r2SCAN run on CaNi₂O₅ in No. 59, (001) surface finished: surface energy = 0.96 J/m²